Task: estimate the HSE12s result for rhombohedral Ni2Ag3 (R-3m, no. 166) (remark: doubtful: the run may have ended in a false, metastable or unconverged electronic or spin state).
Answer: calculated band gap 0.00 eV

Q: What does DFT (LDA) give for hexagonal B2Cl3I3 (P-6, no. 174) (1.5 GPa)?
A: The lowest optical phonon at the zone centre (negative if imaginary) is 44.93 cm⁻¹.